First-principles data

Formula & Case & Theory & Remark & Result \\
\hline
t-Hf0.5Zr0.5O2:Gd (P42/nmc) with 6.25% Gd on the cation sublattice and 1.56% charge-compensating V_O on the O sublattice & clamped to the polar phase's (001) plane at +1% biaxial strain, in its own lowest orientation, one quasi-random Hf15Zr15Gd2O63 cell & HSE06 on r2SCAN+rVV10 geometries & not checked against measurements; the tetragonal cell is distorted, and is tetragonal only on average; 4f levels left out & highest filled level relative to the polar Pca21 film's (aligned at the anions) -0.08 eV; lowest empty level relative to the polar Pca21 film's (aligned at the anions) 0.71 eV \\
β-Si3N4(0001) with 6.0 × 10¹⁴ cm⁻² OH and 6.0 × 10¹⁴ cm⁻² NH & bis(ethylcyclopentadienyl)ruthenium adsorbed on a full inhibitor layer of bis(dimethylamino)dimethylsilane (bound by SiMe2(NMe2)2 + H* → SiC4H12N* + C2H7N; 2.0 per nm²), less one molecule per cell,, 1.50 nm² cell, gas at 10 Pa & transition-state theory on ωB97M-V//r2SCAN+rVV10 & not checked against measurements; the slab has a lower form; with estimated vibrations & log10 of the equilibrium fractional coverage by the intact molecule, ignoring reactions (250 °C) -3.1 \\
amorphous Ga2O3 & O atom (bonded to 3 Ga; 2.40 Å from the defect) at an O vacancy holding two H (charge 0; as two H on metals; the missing O was bonded to 3 Ga; nearest metals Ga at 1.6 Å, Ga at 1.8 Å, Ga at 2.7 Å, Ga at 2.8 Å and Ga at 3.4 Å) & HSE06 on r2SCAN geometries & such values missed their lab check; a learned potential made the glass & quadrupole coupling C_Q of ¹⁷O 6.12 MHz \\
aqueous acid attack by H3O⁺ on cluster-modeled SiCN (Si(NH2)3-NHCH3) with hydrolytic Si-N bond rupture & 3 further explicit waters, etchant at 1 mol/L, associative path & ωB97M-V/SMD//B3LYP-D4 & this method missed its lab check & Gibbs energy of the reactant complex relative to the separated reactants (25 °C) -34.3 kJ/mol; Gibbs energy of the first transition state relative to the separated reactants (Si-O forms, 25 °C) -12.3 kJ/mol; Gibbs energy of the first intermediate relative to the separated reactants (adduct, 25 °C) -23.5 kJ/mol; Gibbs energy of the second transition state relative to the separated reactants (3 H transfers, 25 °C) -9.6 kJ/mol; Gibbs energy of the second intermediate relative to the separated reactants (adduct, 25 °C) -96.7 kJ/mol; Gibbs energy of the third transition state relative to the separated reactants (Si-N breaks, 25 °C) -55.1 kJ/mol \\
dried amorphous SiO2 with 1.4 × 10¹⁴ free OH/cm² and strained, exposed surface Si & reaction [C6H5N]H* + MoO2Cl2 → [C6H5N]MoO2Cl* + HCl at a full inhibitor layer of aniline (bound by aniline → C6H6N* + H*; 1.4 per nm²), 1.45 nm² cell & rev-vdW-DF2//r2SCAN+rVV10 & not checked against measurements; one patch of a glass that a learned potential made; the slab has a lower form & transition-state energy (relative to the separated reactants) 0.56 eV; activation barrier (from the adsorbed state) 1.14 eV; reaction energy (from the separated reactants to the adsorbed products) 0.09 eV; reaction energy (from the separated reactants to the separated products) 0.41 eV \\
monoclinic hafnium oxide & 300 K, relaxation-time approximation & r2SCAN + Boltzmann transport (3- and 4-phonon and isotope scattering) & the host's anharmonic force constants fit less well than usual & phonon mean free path (below which 10% of the heat is carried) 3.2 nm; phonon mean free path (below which 50% of the heat is carried) 40 nm; phonon mean free path (below which 90% of the heat is carried) 340 nm \\
isolated neutral Ru–Sn diatomic system & lowest electronic state found, classical scattering by the repulsive part of the potential, by centre-of-mass energy & scalar-relativistic r2SCAN & not checked against measurements & momentum-transfer cross section (at 100 eV) 5.27 Å²; momentum-transfer cross section (at 300 eV) 3.39 Å²; momentum-transfer cross section (at 1000 eV) 1.89 Å²; momentum-transfer cross section (at 3000 eV) 1.04 Å² \\
an adlayer of N(CH3)2 on Al/Ni-terminated NiAl(110) & 0.94 nm² cell & RPBE//rev-vdW-DF2 & not checked against measurements; the surface itself rearranges; at best metastable in rev-vdW-DF2 & mean formation energy per adsorbate (6.4 per nm², against CH4(g), NH3(g) and H2(g)) 3.66 eV \\
gas-phase ion-pair formation e⁻ + GaH2Ph → GaHPh⁺ + H⁻ + e⁻ & - & ωB97M-V//ωB97X-D3(BJ) & not checked against measurements & thermochemical threshold energy at 0 K 8.94 eV \\
amorphous Al2O3 with 7.2 OH/nm² & reaction O-H* + HfI4 → O-HfI3* + HI, 1.11 nm² cell, gas at 10 Pa & transition-state theory on rev-vdW-DF2//r2SCAN+rVV10 & this method missed its lab check on sticking probabilities; a higher saddle may lie on the way; a lower path may exist; includes a surface proton's move; one patch of a glass that a learned potential made; other bonds change too; the slab has a lower form & Arrhenius activation energy of the reaction from the adsorbed state (250 °C) 0.65 eV; log10 of the rate constant of the reaction from the adsorbed state in s⁻¹ (250 °C) 6.2 \\
loss of one Cl atom from adsorbed RhCl(PF3)2 to the Rh(111) surface, leaving Rh(PF3)2* and Cl*, at a NH precoverage of 5.7 per nm² & 1.57 nm² cell & RPBE//rev-vdW-DF2 & - & activation barrier from the adsorbed reactant 0.39 eV; energy of the transition state relative to the gas-phase reactant -0.83 eV; energy of the transition state less that on the clean surface, both relative to the gas 0.78 eV \\
an isolated pair of neutral Ni and Hf atoms & lowest electronic state found, relative to the separate atoms & scalar-relativistic PBE0 & not checked against measurements; lacks spin-orbit coupling, which matters here & interaction energy (1.6 Å apart) 3.429 eV; interaction energy (1.8 Å apart) -0.498 eV; interaction energy (2 Å apart) -1.753 eV \\
clean TiN(100) surface & reaction WF6 → WF6* (between the inhibitors) at a full inhibitor layer of aniline (bound by aniline → C6H6N* + ½ H2; 4.5 per nm²), less one molecule per cell,, 1.78 nm² cell, gas at 10 Pa & transition-state theory on rev-vdW-DF2//r2SCAN+rVV10 & not checked against measurements; from a constrained structure, not a true saddle; the adsorbed precursor is ionized, so this holds only at about one per cell; the top may be a constrained point on the way into the layer; with estimated vibrations & log10 of the net rate per site in s⁻¹, ignoring competing reactions (250 °C) 2.1; log10 of the net rate per site in s⁻¹, ignoring competing reactions (400 °C) 0.7; log10 of the net rate per site in s⁻¹, ignoring competing reactions (550 °C) -1.7 \\
reaction AlH(N(CH3)2)2* → AlH(N(CH3)2)* + N(CH3)2* on Al-terminated γ-TiAl(110) & - & harmonic transition-state theory on RPBE//rev-vdW-DF2 & - & log10 of the forward rate constant in s⁻¹ (200 °C) 4.6; log10 of the forward rate constant in s⁻¹ (300 °C) 6.3; log10 of the forward rate constant in s⁻¹ (400 °C) 7.4; log10 of the backward rate constant in s⁻¹ (300 °C, per site at unit coverages) 8.3; log10 of the reaction probability per collision from the gas (300 °C) -0.2 \\
CO adsorbed on Al/Sc-terminated Al3Sc(111) & 1.16 nm² cell & r2SCAN+rVV10//rev-vdW-DF2 & not checked against measurements; the surface itself rearranges; at best metastable in rev-vdW-DF2; lies above a mixture of thinner and denser layers in rev-vdW-DF2 & mean adsorption energy per adsorbate (negative if bound) (11.2 per nm²) -0.81 eV \\
La,Mo-codoped polar orthorhombic HfO2 (Pca2₁) with 6.25% La and 3.12% Mo on the cation sites & stress-free, one quasi-random Hf29La2MoO64 cell, uniform polarization reversal with the polar and spacer layers swapping roles & r2SCAN+rVV10 & not checked against measurements & energy of the reversed state relative to the start, with the dopants left in place 4.4 meV per formula unit; spontaneous polarization (half the charge switched along c) 52.3 μC/cm² \\